First-principles data

formula & space group & system & functional & remark & result \\
\hline
interstitial C near the SiO2/4H-SiC interfaces on both polar faces & - & 6.1 Å into the 4H-SiC from interface 2, the C face, (000-1), of 4H-SiC against SiO2, bonded to 1 C + 2 Si at charge +2, bonded to 4 Si at charge -2, Fermi level at the VBM of 4H-SiC, against graphite & r2SCAN meta-GGA & one site in one model; a lower state of another sort isn't counted; the defect moves or rebonds away from this site; not checked against measurements & defect formation energy E_f for q = -1 8.51 eV \\
fluorinated rutile SnO2(110) surface with F coverage of 9.3 nm⁻² & - & reaction Sn(hfac)3* + F* + Hhfac(g) → Sn(hfac)4* + HF(g) at a top Sn atom (originally bonded to 5 O and 1 F), 1.29 nm² surface cell & r2SCAN+rVV10 & not checked against measurements; a state may be metastable; crowded by its periodic images; sensitive to the slab's thickness; the last uptake includes an O atom's return to its site & energy change on ligand uptake 1.48 eV \\
RhCl(CO)2* → RhCl(CO)* + CO* on Rh(111) precovered with 3.0 Cl atoms/nm² & - & simulation cell of 1.01 nm² in the surface plane & rev-vdW-DF2 & this method puts whole depositions too far uphill & reaction energy at infinite separation of the adsorbed species -0.49 eV \\
a-InGaZnO (In:Ga:Zn = 3:1:1) & - & In atom (bonded to 5 O at 2.03 to 2.30 Å), defect-free, melt-quenched sample 4 & r2SCAN meta-GGA & such values missed their lab check, which had only other elements; a learned potential made the glass & C_Q (e²qQ/h) of ¹¹⁵In -200 MHz; quadrupole asymmetry parameter η 0.45 \\
gas-phase dissociative ionization e⁻ + CF3CF=CH2 → CF3⁺ + CH2=CF + 2 e⁻ & - & parent molecule: 2,3,3,3-tetrafluoropropene & ωB97M-V//ωB97X-D3(BJ) & - & thermodynamic threshold (T = 0 K) 13.57 eV \\
MoO(OH)F2 adsorbed on the Mo (110) facet & - & - & RPBE//rev-vdW-DF2 & the same calculation in rev-vdW-DF2 missed its lab check & formation energy relative to Mo(s), HF(g), H2O(g) and H2(g) -2.84 eV \\
cubic NiAl (nickel monoaluminide) & Pm-3m & free-standing (111) nanofilm (thickness 0.74 nm), 9 atomic layers thick, Al-terminated top and bottom, top side covered with 7.1 ordered H adatoms per nm², current in the [10-1] direction at 300 K & r2SCAN meta-GGA & not checked against measurements & ballistic conductance per width G/W at -0.2 eV relative to the Fermi level 7.54 G₀/nm; ballistic conductance per width G/W at -0.1 eV relative to the Fermi level 6.67 G₀/nm; ballistic conductance per width G/W at +0.1 eV relative to the Fermi level 7.16 G₀/nm; ballistic conductance per width G/W at +0.2 eV relative to the Fermi level 7.19 G₀/nm \\
amorphous SiO2 with 4.1 OH per nm² & - & reaction [CH3O3S]* + Mo(CO)6 → [CH3O3S]Mo(CO)5* + CO at a full inhibitor layer of methanesulfonic acid (bound by MeSO3H + OH* → CH3SO3* + H2O; 3.4 per nm²), less one molecule per cell,, 1.45 nm² cell, gas at 10 Pa & transition-state theory on r2SCAN+rVV10 & not checked against measurements; one patch of a glass that a learned potential made; the slab has a lower form; with estimated vibrations & log10 of the site-normalized net reaction rate in s⁻¹ at 150 °C, with competing channels neglected -9.1; log10 of the site-normalized net reaction rate in s⁻¹ at 250 °C, with competing channels neglected -7.3; log10 of the site-normalized net reaction rate in s⁻¹ at 350 °C, with competing channels neglected -6.0 \\